{"compound": "YCd2", "space_group": "No. 191", "method": "DFT-HSE06", "calculated VBM–CBM gap [eV]": 0.00}
{"compound": "BaTiAs2O8", "space_group": "No. 164", "method": "DD-r2SCANH", "calculated VBM–CBM gap [eV]": 5.57}
{"compound": "BaCaIrAgN", "space_group": "No. 74", "system": "biaxial ε_∥ = +0.5%, (001) plane", "method": "r2SCAN+SOC", "calculated VBM–CBM gap [eV]": 0.00}
{"compound": "tetragonal ZrO2", "system": "uniaxial ε_[100] = +3%, ε_⊥ = 0", "experiment": "unstrained ZrO2 (tetragonal, P42/nmc): band gap 5.8 eV", "method": "DFT-HSE06", "calculated VBM–CBM gap [eV]": 5.45}
{"compound": "CsZnTlCl4", "space_group": "No. 107", "method": "DFT-HSE06", "calculated VBM–CBM gap [eV]": 4.72}
{"compound": "PbSi3", "space_group": "No. 12", "method": "rMS-RPBEl", "calculated VBM–CBM gap [eV]": 0.00}
{"compound": "MgAg2Cu", "space_group": "No. 139", "method": "DFT-HSE06", "calculated VBM–CBM gap [eV]": 0.00}
{"compound": "B2Al2PSb2As", "space_group": "No. 5", "method": "DD-RSH-CAM+SOC", "calculated VBM–CBM gap [eV]": 0.73}